MoOCl4* + H* → MoOCl3* + HCl* step on Si-terminated Mo3Si(110) bearing a H precoverage of 14.8 atoms per nm², 1.35 nm² cell
functional: RPBE//rev-vdW-DF2
remark: the layer rearranges into a higher form than its reference, and a lower one may exist; it may split as it lands; the barrier may be too high, as the path starts above the reactants' lowest state; the barrier may be too low, as DFT didn't follow the whole path
activation barrier with respect to the separately adsorbed reactants: 1.69 eV